DFT results

We ran DFT-r2SCAN on ordered BaSb0.25As0.75 in P1 and found that its average nearest-neighbor distance for arsenic atoms is 2.569 angstrom.

When Al3AsBP3 in Cm is calculated with DFT-r2SCAN, the average nearest-neighbor distance for arsenic atoms is 2.222 angstrom and the average nearest-neighbor distance for phosphorus atoms is 2.106 angstrom.

When ordered MoAs0.25P1.75 in P1 is calculated with DFT-r2SCAN, the average nearest-neighbor distance for arsenic atoms is 2.252 angstrom.

When AsH4K4P3 in P1 is calculated with DFT-PBEsol, the average nearest-neighbor distance for arsenic atoms is 1.569 angstrom.

We ran DFT-r2SCAN on Al3As2BGa2Sb4 in Cm and found that its average nearest-neighbor distance for arsenic atoms is 2.157 angstrom and its average nearest-neighbor distance for antimony atoms is 2.564 angstrom.

We ran DFT-r2SCAN on Al3AsBGa2Sb5 in Cm and found that its average nearest-neighbor distance for arsenic atoms is 2.138 angstrom and its average nearest-neighbor distance for antimony atoms is 2.526 angstrom.